Calculated properties

Formula	Symmetry	System	Functional	Remark	Result
Fe2Pt5Al	Cmmm	-	r²SCAN	-	magnetic moment per atom 0.0 Bohr magnetons per atom
Mo6Fe5BeB6	P21/m	-	r²SCAN	-	mass density 8.31 g/cc; decomposition energy ΔEd (compound minus competing phases) 57 meV atom⁻¹; cohesive energy 5.79 eV per atom; density of states at the Fermi energy 0.49 per eV per atom
Na2Bi3Sc2TiOs3O18	P3	-	HSE06	-	computed band gap 1.5 eV
HoTi3Sn	I4/mmm	-	r²SCAN	-	mass density 5.89 g/cc; decomposition energy ΔEd (compound minus competing phases) 200 meV atom⁻¹; density of states at the Fermi energy 0.99 per eV per atom
ZrTi3TaN5	R3m	-	r²SCAN	-	K0 297 GPa
Cs3SI	Pnma	(101) surface	r²SCAN	perhaps lowered by a distortion	surface formation energy 0.2 J/m²
Cu4WO5	Cmc2_1	-	r²SCAN	-	mean atomic volume 13 Å3/atom
BaLa2MnO6	Cmc21	-	r2SCAN+U	-	mass density 6.03 g/cc; decomposition energy ΔEd (compound minus competing phases) 130 meV atom⁻¹